DFT results

formula	space group	case	theory	result
In4Al4PNAs6	I-42m, no. 121	-	PBEsol	formation energy per atom -0.2 eV atom⁻¹
Y6RhZn5	Cmmm, no. 65	(010) face, d_slab = 7.4 Å	HISS	computed bandgap energy 0.0 eV